Calculated properties

Q: What does DFT-HSE06 give for berndtite (SnS2) in P-3m1?
A: The theoretical E_gap is 1.89 eV.
Experiment gives it a band gap of 2.2 eV (n-type).

Task: estimate the HSE06@PBE result for BiCl3 in C2/m (lattice fixed to that of BiBr3).
Answer: theoretical E_gap 4.04 eV

Q: What does DFT-r2SCAN give for a 2D form of Sb2SeTe2 (uniaxial Δa/a0 = +1.5%, with a the shortest lattice vector)?
A: The theoretical E_gap is 0.88 eV.

Task: estimate the GFN1-xTB (tight binding) result for SnSi5C6 in C2 (+2.4% biaxial strain in the (100) plane, other dimensions held).
Answer: theoretical E_gap 1.95 eV

Q: What does HSE06@PBE give for SrPb2Zr2Nb2O12 in R-3m?
A: The theoretical E_gap is 4.12 eV.

Q: What does PBE0 give for ordered Ge0.25Si0.75O2 in P312 (P312 ordered phase, 50% dissimilar pairs)?
A: The theoretical E_gap is 7.38 eV.

Q: What does DFT-PBEsol give for RuCoAl2 in P4/mmm (under uniaxial strain of +2% in the [110] direction)?
A: The theoretical E_gap is 0.00 eV.

Task: estimate the B3PW91 result for zincblende SiC (external pressure of 10 GPa).
Answer: theoretical E_gap 2.95 eV
When SiC (3C, F-43m) at ambient pressure is measured, the band gap is 2.4 eV (300 K).